Rb-Na-Au-Bi compound RbNa2Au3Bi2 (R-3m), Ba_{Rb}, 1/4 substitution
functional: r2SCAN meta-GGA
theoretical gap between the highest occupied and lowest unoccupied levels: 0.000 eV

WSSe (P-6m2), Bi substituting for Se, 12.5% Bi
functional: HSE12
theoretical gap between the highest occupied and lowest unoccupied levels: 0.000 eV

CdHg5STe5 (Cm), neutral Cd interstitial, 36-atom cell
functional: r2SCAN meta-GGA
remark: doubtful: a label or description may not fit the structure that was computed
theoretical gap between the highest occupied and lowest unoccupied levels: 0.000 eV

Sr2PtH4 (I4/mmm), Co substituting for Pt, 1 in 5
functional: HSE06 hybrid DFT
theoretical gap between the highest occupied and lowest unoccupied levels: 0.000 eV
M_tot per cell: 1 Bohr magnetons
largest local spin magnetic moment μ_spin: 1.581 Bohr magnetons